Computed values

Formula	Symmetry	Theory	Result
Bi2FeO5	P1	r²SCAN+U+rVV10	ρ_calc 8.79 g cm⁻³; decomposition energy ΔE_d (compound minus competing phases) 43 meV/atom
Be2CdO3	P6_1	DFT-r2SCAN	ρ_calc 5.12 g cm⁻³; decomposition energy ΔE_d (compound minus competing phases) 125 meV/atom; E_coh 5.14 eV atom⁻¹
FePdW2	Cmme	DFT-r2SCAN	ρ_calc 14.85 g cm⁻³; decomposition energy ΔE_d (compound minus competing phases) 118 meV/atom; E_coh 6.12 eV atom⁻¹; DOS(E_F) 0.59 per eV per atom
Y2Ni2O5	P-1	r²SCAN+U	ρ_calc 5.56 g cm⁻³; decomposition energy ΔE_d (compound minus competing phases) 110 meV/atom